Within SevenNet-0 (machine-learned potential), KNaNb2O6 (space group Pmma) (2 + 2 superlattice) is found to have a formation enthalpy of -2.4 eV/atom.